{"compound": "AuAg2Bi4", "space_group": "C2/m, monoclinic", "method": "GGA-PBEsol", "average first-shell bond length around the Bi site [Å]": 3.100}
{"compound": "Bi6S2Se2Te5", "space_group": "C2/m", "method": "r2SCAN+D3(BJ)", "average first-shell bond length around the Bi site [Å]": 3.018}
{"compound": "Bi2PTe3", "space_group": "Cm, monoclinic", "method": "r2SCAN+D3(BJ)", "average first-shell bond length around the Bi site [Å]": 3.054}